At the BEEF-vdW level, a Ga substitutional on Si (site 2 of 5) in orthorhombic Si4C in #44 (1 in 40) shows a density of states within about 0.4 eV of the Fermi energy of 0.086 states/eV per atom.
According to DFT (LDA), monoclinic Mo2TiSi5Ge in #5 has a density of states within about 0.4 eV of the Fermi energy of 0.372 states/eV per atom.